DFT-r2SCAN predicts that Fe$_3$Rh$_3$Pt$_2$ [Pmmm] has an elastic stiffness constant C$_{44}$ of 128 GPa, an elastic stiffness constant C$_{55}$ of 139 GPa and an elastic stiffness constant C$_{66}$ of 151 GPa. r²SCAN+rVV10 gives C$_{10}$H$_8$CdN$_6$S$_2$ [Cmce] an elastic stiffness constant C$_{11}$ of 31.1 GPa, an elastic stiffness constant C$_{12}$ of 8.5 GPa, an elastic stiffness constant C$_{13}$ of 21.0 GPa, an elastic stiffness constant C$_{22}$ of 24.1 GPa, an elastic stiffness constant C$_{23}$ of 0.7 GPa and an elastic stiffness constant C$_{33}$ of 32.6 GPa. DFT-r2SCAN gives SrO3 [Aea2] an elastic stiffness constant C$_{11}$ of 74.3 GPa, an elastic stiffness constant C$_{12}$ of 72.7 GPa, an elastic stiffness constant C$_{13}$ of 43.9 GPa, an elastic stiffness constant C$_{22}$ of 110 GPa, an elastic stiffness constant C$_{23}$ of 57.4 GPa and an elastic stiffness constant C$_{33}$ of 89.6 GPa. DFT-r2SCAN predicts that Ni$_2$PdBi$_4$ [C2/m] has an elastic stiffness constant C$_{44}$ of 27.5 GPa, an elastic stiffness constant C$_{55}$ of 28.4 GPa, an elastic stiffness constant C$_{66}$ of 33.9 GPa, an elastic stiffness constant C$_{15}$ of -8.7 GPa, an elastic stiffness constant C$_{25}$ of -3.9 GPa and an elastic stiffness constant C$_{35}$ of 0.3 GPa. r²SCAN+rVV10 predicts that NiAu$_2$(CN)$_8$·8H$_2$O [P-1] has an elastic stiffness constant C$_{44}$ of 12.9 GPa, an elastic stiffness constant C$_{55}$ of 10.9 GPa, an elastic stiffness constant C$_{66}$ of 6.4 GPa, an elastic stiffness constant C$_{14}$ of 1.6 GPa, an elastic stiffness constant C$_{15}$ of 4.0 GPa and an elastic stiffness constant C$_{16}$ of -0.1 GPa. DFT-r2SCAN predicts that Y4Mg3Mn2 [P2/m] has an elastic stiffness constant C$_{46}$ of 1.1 GPa. DFT-r2SCAN predicts that Pd$_4$Bi$_3$ [I4/mmm] has an elastic stiffness constant C$_{11}$ of 127 GPa, an elastic stiffness constant C$_{12}$ of 104 GPa, an elastic stiffness constant C$_{13}$ of 91.0 GPa, an elastic stiffness constant C$_{33}$ of 153 GPa, an elastic stiffness constant C$_{44}$ of 18.9 GPa and an elastic stiffness constant C$_{66}$ of 33.4 GPa. DFT-r2SCAN predicts that Mn$_3$Co [Immm] has an elastic stiffness constant C$_{11}$ of 163 GPa, an elastic stiffness constant C$_{12}$ of 86.5 GPa, an elastic stiffness constant C$_{13}$ of 103 GPa, an elastic stiffness constant C$_{22}$ of 218 GPa, an elastic stiffness constant C$_{23}$ of 22.9 GPa and an elastic stiffness constant C$_{33}$ of 217 GPa.